Computed values

- Tl3La2HoSe6 in C2/m: r2SCAN+rVV10 nearest-neighbour bond length d(Ho–Se) 2.86 angstrom, nearest-neighbour bond length d(La–Se) 3.00 angstrom, nearest-neighbour bond length d(Tl–Se) 3.28 angstrom